MGGAC gives CaZrP(100) surface in #129 (film thickness 6.2 Å) a work function of 3.63 eV.
GGA-PBEsol predicts that a (100) surface slab of ZrIrSi (about 13 Å thick, with tin in place of the outermost silicon) has a work function of 4.44 eV.
GGA-PBEsol gives the (100) surface of BaSr2RhO5 in Immm (7.6 Å film) a work function of 2.95 eV.
HSE06 hybrid DFT gives a (10-10) film of Mn3Sn (about 9 Å thick, with Pt for the outermost Sn) (remark: doubtful: the result may owe much to the strain of another method's geometry) a work function of 4.39 eV.